First-principles data

At the HSE06 hybrid DFT level, CaP (P6̄m2) shows a theoretical smallest direct gap of 1.773 eV. At the r2SCAN meta-GGA level, NbAg₄ (I4/m) (keeping the NbPd₄ lattice) shows a density of states within about 0.2 eV of the Fermi level of 0.926 states/eV per atom. At the DFT (PBEsol) level, Ba₄SeSH₄ (Cmmm) shows a transverse speed of sound in a polycrystal of 1.916 km/s and an elastic Debye temperature of 225.7 K. According to revPBE0, Mg₂Cd₄SeTe₅ (P3m1) has a theoretical band gap of 2.18 eV. At the r2SCAN meta-GGA level, Ti₂S (P6₃/mmc) shows a lowest optical phonon at the zone centre (negative if imaginary) of 117.1 cm⁻¹. At the r2SCAN meta-GGA level, SrTi₂N₃ (Immm) shows a volume of 12.5 Å³ per atom. According to r2SCAN meta-GGA, BaSr₃AsSbBr₂ (Pm) (remark: doubtful) has an electron effective mass of 0.43 electron masses. According to DFT (PBEsol), MgTiN₂ (R3̄m) (under biaxial strain of +3% in the (0001) plane) has a volume of 10.1 Å³ per atom. At the PBEsol+D3 level, K₂CdGeSe₄ (I4̄2m) (remark: doubtful) shows a hole mass (harmonic mean over directions) of 0.919 m_e. According to HSE06 hybrid DFT, L21 LuCu₂In has a theoretical band gap of 0.00 eV. According to r2SCAN+D3(BJ), Ta₂Se (P4/nmm) (uniaxial [110] strain of -2.4%) (remark: without LO-TO splitting) has a highest zone-center phonon of 216 cm⁻¹. At the r2SCAN+D3(BJ) level, SrScAgSe3 (Cmcm) shows a mean electronic relative permittivity of 7.555 and a long-wavelength refractive index (mean over directions) of 2.749. At the r2SCAN+rVV10 level, Sc₃CoAl₃Sn₂ (P6̄2m) shows a formation energy of -0.62 eV per atom. At the r2SCAN meta-GGA level, Ba₂Al₃InO₈ (P3) shows a density of 4.466 g/cm³, a mean distance to the nearest neighbour of 1.925 Å, a lattice constant a of 5.326 Å, a lattice constant c of 9.059 Å, a mean distance from Al to its 4 nearest neighbours of 1.753 Å and a mean distance from In to its 4 nearest neighbours of 2.025 Å. According to PET-MAD-S 1.6+D3(BJ) (machine-learned potential), YPdAs (F4̄3m) has a lowest optical phonon at the zone centre (negative if imaginary) of 147.0 cm⁻¹. According to PET-OMAD-S (machine-learned potential), antiperovskite Sr₃PbO (Pm3̄m) (under biaxial strain of +1% in the (110) plane) has an energy relative to the unstrained cell of 1.728 meV/atom and a mean in-plane stress, positive in tension of 1.020 GPa. At the DFT (PBEsol) level, CsNaPH (P3m1) (remark: without LO-TO splitting) shows a highest zone-center phonon of 2161 cm⁻¹. According to HSE06 hybrid DFT, Pd₅Sn (C2) has a lowest optical phonon at the zone centre (negative if imaginary) of 65.86 cm⁻¹. At the r2SCAN+rVV10 level, Ba₄Li₃AgAs₄ (Imm2) (keeping the Ba₄Li₃AgP₄ lattice) shows a theoretical smallest direct gap of 1.069 eV. According to r2SCAN meta-GGA, YScGaN₃ (P3m1) (uniaxial [11̄00] strain of +1.5%) has an energy relative to the unstrained cell of 1.262 meV/atom and a uniaxial stress, positive in tension of 2.240 GPa. At the optPBE-vdW level, Pt₂SOTe₂ (Cm) shows a density of states within about 0.4 eV of the Fermi level of 0.303 states/eV per atom. According to HSE06 hybrid DFT, NiSnSb (R-3m) has a theoretical band gap of 0.00 eV. According to r2SCAN+D3(BJ), Bi₄SOSe₂Cl₄ (Cm) (uniaxial [001] strain of +1.5%) has a lowest optical phonon at the zone centre (negative if imaginary) of -35.16 cm⁻¹. According to MACE-MPA-0 (machine-learned potential), Tl₂BaPtO₄ (I4̄m2) has a formation energy of -1.16 eV per atom. According to r2SCAN meta-GGA, Rb₂AuF₅ (P4/mmm) has a formation energy of -2.10 eV per atom. According to r2SCAN meta-GGA, Zr₂AuC (P6₃/mmc) has a theoretical band gap of 0.00 eV. At the DFT (PBEsol) level, SnGeSi2O8 (Cmmm) shows a bulk modulus of 249 GPa. At the DFT (PBEsol) level, LaInTe2 (R3m) shows an elastic constant C13 of 25.28 GPa, an elastic constant C33 of 46.81 GPa, an elastic constant C44 of 17.86 GPa, a Poisson's ratio (Hill average) of 0.313, a longitudinal speed of sound in a polycrystal of 2.842 km/s and a transverse speed of sound in a polycrystal of 1.484 km/s. At the HSE06 hybrid DFT level, Ba₃P₂O₈ (R3̄m) shows a theoretical band gap of 7.04 eV. At the r2SCAN meta-GGA level, PdNi3Si2 (P4mm) shows a phonon-limited resistivity at 300 K of 12.9 μΩ cm. According to rev-vdW-DF2, B₅N₂SbPAs (Cm) has a volume of 10.8 Å³ per atom. At the r2SCAN meta-GGA level, InGa₂BAs₄ (Cm) shows a formation energy of -0.19 eV per atom.